First-principles data

r2SCAN+SOC run on Mg2RhAu (Fm-3m), (110) surface, 4.5 Å film finished: vacuum work function = 3.86 eV
HSE run on Ti5Te (Cmmm), (100) surface, 6.0 Å film (remark: doubtful: it includes the strain energy of another functional's geometry) finished: surface formation energy = 1.59 J m⁻²
HSE run on ScInCrF6 (scandium indium chromium fluoride) (C2), (100) facet, slab thickness = 11.6 Å finished: mean nearest-neighbour (NN) spacing = 2.008 Å, separation of the film's two opposite outermost atomic planes = 11.03 Å, smallest interatomic separation = 1.864 Å
MS-B86bl run on intermetallic RuSn2 (I4/mcm), Ge on the Sn site, Ge doping level: 25% finished: mean density of states in a window of roughly ±0.4 eV centred on EF = 0.639 states/eV per atom
GW (G₀W₀@r2SCAN) run on RbSrCl2Br (P4/mbm) finished: calculated energy gap = 7.24 eV
PBEsol+U run on dibarium titanate (P21/c), Br on the O site (site 1 of 4), sublattice concentration 1/16 finished: net magnetic moment of the simulation cell (spin only) = 1 μB, maximum local spin moment = 0.758 μB
r2SCAN+rVV10 run on cesium hexabromotungstate(IV) (Fm-3m), (110) facet, slab thickness = 11.2 Å finished: mean density of states in a window of roughly ±0.2 eV centred on EF = 1.494 states/eV per atom
MS2 run on NaMoO3F (P21/m), (010) surface, 3.7 Å film (remark: doubtful: it includes the strain energy of another functional's geometry) finished: surface formation energy = 0.31 J m⁻²
DFT-LDA run on Mg2AgGeTe4 (I-42m), Sb on the Ge site, sublattice concentration 1/5 finished: mean density of states in a window of roughly ±0.4 eV centred on EF = 0.271 states/eV per atom
r2SCAN+SOC run on MgScNb2N4 (magnesium scandium niobium nitride) (P2/m), neutral missing Sc atom, vs. pure elements, 32 atoms/cell (remark: doubtful: it includes the strain energy of another functional's geometry) finished: formation energy E_f = 4.22 eV
GGA-PBEsol run on Na5HCl3F (Cm) finished: average volume per atom = 18.7 Å³/atom
r2SCAN+D3(BJ)-ATM run on intermetallic Ti3Ru4Al(100) (I4/mmm), slab thickness = 4.3 Å finished: mean density of states in a window of roughly ±0.2 eV centred on EF = 0.827 states/eV per atom
GGA-PBEsol run on Sc6ReO12 (scandium rhenium oxide) (R-3), neutral missing O atom (3-fold site), vs. pure elements, 38 atoms/cell (remark: doubtful: the cell isn't fully relaxed) finished: formation energy E_f = 4.47 eV
r²SCAN run on LaY2InO (lanthanum yttrium indium oxide) (P4/mmm), neutral B interstitial, 30-atom supercell finished: maximum host-atom displacement = 0.839 Å
HSE run on TiCu3S4 (I-42m), neutral Cu vacancy (site 2 of 2), 32-atom cell finished: mean density of states in a window of roughly ±0.4 eV centred on EF = 0.613 states/eV per atom
r²SCAN run on Mg4Bi2N (magnesium bismuth nitride) (I4/mmm), (100) facet, slab thickness = 6.5 Å finished: mean nearest-neighbour (NN) spacing = 2.403 Å, separation of the film's two opposite outermost atomic planes = 4.821 Å, smallest interatomic separation = 2.131 Å